compound  theory  minimum Al(ads)-Al(surf) bond distance [Å]  minimum bond length from adsorbed-species aluminum to surface titanium [Å]  minimum bond length from adsorbed-species nitrogen to surface aluminum [Å]  aluminum–bromine bond length in the adsorbate [Å]  aluminum–nitrogen bond length in the adsorbate [Å]  carbon–nitrogen bond length in the adsorbate [Å]
Al-terminated γ-TiAl(110) surface with adsorbed Al(N(CH3)2)2Br  rev-vdW-DF2  2.78  2.86  2.01  2.39  2.02  1.48